compound  space group  functional  result
rhodium copper antimonide Rh2CuSb  Fm-3m  r²SCAN  spectral reflectance R(λ) at 450 nm 37 %; spectral reflectance R(λ) at 550 nm 44 %; spectral reflectance R(λ) at 633 nm 56 %; spectral reflectance R(λ) at 650 nm 57 %
manganese carbide Mn4C  Pm-3m  r²SCAN  bulk modulus B 103 GPa
nickel telluride Ni5Te  C2/m  r²SCAN  DOS at the Fermi level 0.93 per eV per atom
Nb5GaSi2  I4/mcm  r²SCAN  spectral reflectance R(λ) at 450 nm 52 %; spectral reflectance R(λ) at 550 nm 54 %; spectral reflectance R(λ) at 633 nm 56 %; spectral reflectance R(λ) at 650 nm 56 %
pyrochlore Ca2Ru2O7  -  r²SCAN  elastic stiffness C11 275 GPa; elastic stiffness C12 114 GPa; elastic stiffness C44 106 GPa
TlPbBr2Cl  Cmcm  r2SCAN+rVV10 shifted to the HSE06 gap  a-axis refractive index at 589 nm 2.37; n_b(589 nm) 2.30; index of refraction along c at a wavelength of 589 nm 2.23
AgAu4Zn5  P4/mmm  r²SCAN  main component V_zz of the EFG tensor at Ag -0.96 ×10²¹ V/m²; (V_xx − V_yy)/V_zz at the Ag site 0.00
barium magnesium silicide BaMg3Si2  C2/m  r²SCAN  resistivity–mean free path product along the worst axis 91.7 ×10⁻¹⁶ Ω m²
Nb-Ga-Sn compound Nb5GaSn2  I4/mcm  r²SCAN  Fermi-level DOS projected onto Nb 4d orbitals (per eV per Nb atom) 0.75; Fermi-level DOS projected onto Ga 4s orbitals (per eV per Ga atom) 0.013; Fermi-level DOS projected onto Ga 4p orbitals (per eV per Ga atom) 0.14; Fermi-level DOS projected onto Sn 5s orbitals (per eV per Sn atom) 0.016; Fermi-level DOS projected onto Sn 5p orbitals (per eV per Sn atom) 0.12
titanium indium silicide Ti5In2Si2  Cmce  r²SCAN  average volume of titanium atoms by Bader partitioning 11.9 Å^3; average volume of indium atoms by Bader partitioning 27.9 Å^3; average volume of silicon atoms by Bader partitioning 21.1 Å^3
Cd3Ga2Cl8  C2/m  r2SCAN+rVV10  energy above the convex hull 86 meV atom⁻¹; E_coh per atom 2.77 eV atom⁻¹; volumetric mass density 3.56 g/cm³
La2MgSnO6  R-3  r²SCAN  tin 5p occupation number per atom 0.8; centroid of the occupied Sn 5p PDOS (E_VBM = 0) -3.40 eV; oxygen 2p occupation number per atom 5.0; centroid of the occupied O 2p PDOS (E_VBM = 0) -1.61 eV
C6H6Cl2CuN4  P2_1  r2SCAN+rVV10  hydrogen 1s occupation number per atom 0.6; centroid of the occupied H 1s PDOS (E_VBM = 0) -7.48 eV; chlorine 3p occupation number per atom 5.6; centroid of the occupied Cl 3p PDOS (E_VBM = 0) -1.99 eV
BaTeF6  P2_1/c  r²SCAN  hole effective mass at 3° from the c axis 1.6 m_0; m* of holes at 3° from the normal to (100) 4.5 m_0; m*_h,b 15 m_0
lanthanum ytterbium sulfide La2YbS4  I-42d  r²SCAN  electron effective mass m_n* (density of states) 1.1 m_0; effective DOS N_c (T = 300 K) 2.8e+19 cm⁻³; energy of the next conduction band above the lowest one 0.00 eV; splitting of the top two valence bands 0.00 eV
RbAsH2  Pmmn  r2SCAN with spin–orbit coupling  valence-band spin splitting 0.00 meV; k-linear spin-splitting coefficient of the valence band 0.00 eV Å; spin-splitting energy ΔE (CB) 0.00 meV; spin-splitting parameter α of the conduction band 0.00 eV Å